At the PBE0-D3(BJ) on r2SCAN+rVV10 geometries level, the reaction Al-O + NH3 → Al-NH2 + H-O of one molecule with one Al-O bond in HfAl2O5 with an amorphous structure (attack on the Al of an AlO4 unit at one 1.8 Å bond chosen for a low saddle point, leaving O shared by 3 Al at 120° and 131° to that bond) (remark: a learned potential made the glass) shows a calculated supercell bandgap at the Γ point prior to insertion of the molecule of 6.58 eV, a calculated reactant-state energy gap of the cell at the Gamma point (molecule alongside) of 6.67 eV, a calculated E_LUMO − E_HOMO at Γ for the TS cell of 6.67 eV and a calculated Eg(Γ) of the product cell of 6.80 eV.

At the PBEsol level, Ce-doped polar orthorhombic ZrO2 (Pca2₁) with Ce on 6.25% of cation sites (biaxially strained (-2%) (111) film, single Zr30Ce2O64 SQS, coherent polarization reversal through the tetragonal structure) (remark: not checked against measurements) shows a ferroelectric switching barrier of 29.8 meV per formula unit, an end-point energy difference of the switching path (final minus initial) at fixed dopant arrangement of 7.3 meV per formula unit and a spontaneous polarisation along c, taken as half the switched charge of 55.1 μC cm⁻².

According to transition-state theory on r2SCAN+rVV10, H2O adsorbed on a full inhibitor layer of methanesulfonic acid (bound by MeSO3H + NH2* → CH3SO3* + NH3; 3.4 per nm²) on amorphous Si3N4, surface groups: 4.3 NH2/nm² + 4.3 NH/nm² (lateral cell area: 1.16 nm²) (remark: this method missed its lab check on layers' densities and losses; one patch of a glass that a learned potential made; the slab has a lower form) has an Arrhenius parameter Ea of molecular desorption at 250 °C of 0.51 eV, a log10 of the attempt frequency for molecular desorption in s⁻¹ at 250 °C of 15.6, a log10 k_des (k_des in s⁻¹) for desorption of the intact molecule at 150 °C of 9.5, a log10 k_des (k_des in s⁻¹) for desorption of the intact molecule at 250 °C of 10.7, a log10 k_des (k_des in s⁻¹) for desorption of the intact molecule at 350 °C of 11.5 and a log10 k_des (k_des in s⁻¹) for desorption of the intact molecule at 450 °C of 12.0.

According to r2SCAN, layered hexagonal GaN, held flat (coherent with the wurtzite (0001) plane under 0% biaxial strain) (remark: not checked against measurements) has a total energy difference with respect to the wurtzite-phase film of 577.3 meV per formula unit.

At the r2SCAN+rVV10 level, MoO2Cl2 adsorbed on a full inhibitor layer of bis(dimethylamino)dimethylsilane (bound by SiMe2(NMe2)2 + H* → SiC4H12N* + C2H7N; 3.1 per nm²) on a-Ta2O5 (4.7 OH/nm²) (lateral cell area: 1.27 nm²) (remark: not checked against measurements; one patch of a glass that a learned potential made; the slab has a lower form) shows a non-dissociative adsorption energy (negative if bound) of -0.93 eV.

At the r2SCAN ΔSCF on r2SCAN+rVV10 geometries level, a Hf atom (in HfI3; bonded to 3 I, and to 2 O and 2 Ir of the surface) of reacted HfI4 (split into HfI3 (on Ir and O) and I (on Ir)) on O-covered Ir(111) (0.25 ML, fcc sites, 2×2) (coverage 0.98 × 10¹⁴ cm⁻²) (remark: its lab check passed, but had no case like this; its calibration, in a metal, may not carry over; other products may be lower; less sure for a transition metal in a compound) shows a Hf 4f7/2 core-level binding energy relative to EF (calibrated against one experimental peak) of 15.34 eV.

At the PBE0-D3(BJ)//ωB97X-D3(BJ) level, the formation of the GeF2(NH2)⁺/F⁻ ion pair in electron collisions with free GeF3(NH2) molecules (remark: not checked against measurements) shows a thermochemical onset at 0 K of 10.48 eV.

According to rev-vdW-DF2//r2SCAN+rVV10, the reaction [C2H3O2]* + HfI4 → I* + [C2H3O2]HfI3* at a full inhibitor layer of acetic acid (bound by AcOH → C2H3O2* + ½ H2; 7.6 per nm²), less one molecule per cell, on bare Ru(0001) surface (lateral cell area: 1.57 nm²) (remark: not checked against measurements; a higher saddle may lie on the way; the top may be a constrained point on the way into the layer) has a transition-state energy relative to the separated reactants of 0.23 eV.

According to scalar-relativistic LDA, the isolated neutral Ne–P diatomic system (lowest state found, E(AB) − E(A) − E(B)) (remark: not checked against measurements) has a two-body interaction energy at 1.4 Å separation of 5.950 eV, a two-body interaction energy at 1.5 Å separation of 4.329 eV, a two-body interaction energy at 1.6 Å separation of 3.286 eV, a two-body interaction energy at 1.8 Å separation of 2.177 eV, a two-body interaction energy at 2 Å separation of 1.172 eV and a two-body interaction energy at 2.2 Å separation of 0.553 eV.

According to DD-RSH-CAM, Ni replacing Al in YAG (yttrium aluminum garnet) (lattice site of multiplicity 16 and Wyckoff letter a, bonded to 6 O, bond lengths averaging 1.92 Å) (remark: less sure for a partly filled d or f shell; a charge may not be stable; the carriers may be the host's own; the host's gap may be too wide; this method missed its lab check) has an ε(-1/-2) − Ev of 7.90 eV and an Ec − ε(-1/-2) of 0.18 eV.

At the rev-vdW-DF2 level, the dissociation of adsorbed Al(CH3CH(CH2)CH3)Br into adsorbed AlBr and CH3CH(CH2)CH3 on Al-terminated Al3Ti(110) (remark: this method missed its lab check; the top lies below the separated reactants or products) shows a forward activation barrier from the adsorbed reactant of 0.43 eV.

According to rev-vdW-DF2, MoI3* → MoI2* + I* on Mo(321) has a Mo–I distance in the transition state, breaking bond of 4.21 Å, a rigid-slab imaginary frequency at the first-order saddle point, given as a positive number of 20 cm^-1, a net QTAIM charge on the adsorbate in the transition state of -1.15 e and a change in forward activation energy on including zero-point energy of 0.00 eV.